SiMe4 adsorbed on fluorinated bixbyite In2O3(111), with 3.4 bridging F per nm², non-dissociative adsorption, θ = 0.56 nm⁻² by r2SCAN+rVV10 => shortest nonbonded distance from adsorbate C to surface In 2.92 Å, largest change in Si-C bond length on adsorption 0.011 Å